PET-MAD-S 1.6 (machine-learned potential) gives Hf2Zr3TiN6 (Cm, #8) a lowest optical phonon at the zone centre (negative if imaginary) of 101.6 cm⁻¹.
MACE-MPA-0 (machine-learned potential) predicts that Sn2ZrTiO6 (R3m) has a lowest optical phonon at the zone centre (negative if imaginary) of 42.23 cm⁻¹.
DFT (PBE) gives ScAlN2 (P4/mmm, #123) (+1.6% biaxial strain in the (110) plane, other dimensions held) a lowest optical phonon at the zone centre (negative if imaginary) of -48.43 cm⁻¹.
MACE-MPA-0 (machine-learned potential) gives Sc2GaAlO6 (Cm, #8) a lowest optical phonon at the zone centre (negative if imaginary) of 108.8 cm⁻¹.
MACE-MPA-0 (machine-learned potential) gives Y2InSn5 (I4/mmm, #139) a lowest optical phonon at the zone centre (negative if imaginary) of 28.18 cm⁻¹.
MACE-MPA-0+D3(BJ) (machine-learned potential) gives InS (R3m, #160) a lowest optical phonon at the zone centre (negative if imaginary) of 54.19 cm⁻¹.
r2SCAN meta-GGA gives WMoO6 (P4cc, #103) (-1.5% biaxial strain in the (100) plane) a lowest optical phonon at the zone centre (negative if imaginary) of -192.7 cm⁻¹.
DFT (PBEsol) predicts that CdZnS2 (R3m, #160) (-1.5% biaxial strain in the (10-10) plane) has a lowest optical phonon at the zone centre (negative if imaginary) of 49.10 cm⁻¹.
DFT (PBEsol) predicts that YSc (P-6m2, #187) (+2.4% biaxial strain in the (0001) plane, other dimensions held) has a lowest optical phonon at the zone centre (negative if imaginary) of 115.5 cm⁻¹.
DFT-LDA predicts that AlIn2N3 (P-3m1, #164) (on the lattice of AlSc2N3) has a lowest optical phonon at the zone centre (negative if imaginary) of 138.1 cm⁻¹.
DFT (PBE) gives SrMgS2 (R-3m) a lowest optical phonon at the zone centre (negative if imaginary) of 128.7 cm⁻¹, a mean electronic relative permittivity of 5.188, a long-wavelength refractive index (mean over directions) of 2.278 and a birefringence (extraordinary less ordinary index) of 0.020.
MACE-MPA-0 (machine-learned potential) predicts that Mn2AuPdNi4 (Pmmm, #47) has a lowest optical phonon at the zone centre (negative if imaginary) of 90.52 cm⁻¹.
GFN1-xTB (tight binding) predicts that Ga8P3As3Sb2 (Pm) has a lowest optical phonon at the zone centre (negative if imaginary) of 27.44 cm⁻¹.
r2SCAN meta-GGA predicts that MoAl (Cmmm) (+1.5% uniaxial strain along [100]) has a lowest optical phonon at the zone centre (negative if imaginary) of 105.3 cm⁻¹.
r2SCAN meta-GGA gives PtTe2 (P-3m1) (-1.5% biaxial strain in the (10-10) plane) a lowest optical phonon at the zone centre (negative if imaginary) of 105.7 cm⁻¹.
DFT (PBE) gives SrPbCl4 (R-3m, #166) a lowest optical phonon at the zone centre (negative if imaginary) of 37.99 cm⁻¹, a mean electronic relative permittivity of 3.671, a long-wavelength refractive index (mean over directions) of 1.916 and a birefringence (extraordinary less ordinary index) of -0.016.
DFT (PBEsol) predicts that AlAg3 (Pm-3m, #221) has a lowest optical phonon at the zone centre (negative if imaginary) of 97.09 cm⁻¹.
SevenNet-0+D3(BJ) (machine-learned potential) gives BiVC2 (P6_3mc, #186) (-2.4% biaxial strain in the (0001) plane) (remark: doubtful: it relaxed to a cell whose proportions differ from the given one's by over 8%) a lowest optical phonon at the zone centre (negative if imaginary) of -29.25 cm⁻¹.
MACE-MPA-0 (machine-learned potential) gives Pb2SSe (Pmmn) a lowest optical phonon at the zone centre (negative if imaginary) of -27.57 cm⁻¹.
SCC-DFTB+LJ (tight binding) predicts that a sheet of C (+4.8% uniaxial strain in its plane, at right angles to a shortest lattice vector, other dimensions held) has a lowest optical phonon at the zone centre (negative if imaginary) of 802.0 cm⁻¹.
SevenNet-0 (machine-learned potential) gives GeSi9 (I-4, #82) a lowest optical phonon at the zone centre (negative if imaginary) of 147.3 cm⁻¹.
DFT (PBEsol) predicts that beta-HGaO2 has a lowest optical phonon at the zone centre (negative if imaginary) of 150.7 cm⁻¹, a mean electronic relative permittivity of 3.975 and a long-wavelength refractive index (mean over directions) of 1.994. Experiment gives HGaO2 (orthorhombic, Pnma) a refractive index of 1.84 (single value).
DFT (PBEsol) predicts that hexagonal GaN has a lowest optical phonon at the zone centre (negative if imaginary) of 137.9 cm⁻¹ and a mean electronic relative permittivity of 5.847. Experiment gives GaN (P63mc) an electronic permittivity of 5.47 (wurtzite, 300 K).
PBE+D3 predicts that CsBa2PI2 (P-6m2, #187) (+3.38% shear strain between [0001] and [11-20]) has a lowest optical phonon at the zone centre (negative if imaginary) of 30.40 cm⁻¹.